{"compound": "Fe2CoPd", "space_group": "I4/mmm", "system": "on the lattice of Fe2CoNi", "method": "vdW-DF2", "total magnetic moment per atom [μB/atom]": 1.75}
{"compound": "Cd2GeTe4", "space_group": "I-42m", "method": "vdW-DF-cx", "remark": "doubtful: it includes the strain energy of another functional's geometry", "E_form [eV atom⁻¹]": -0.16}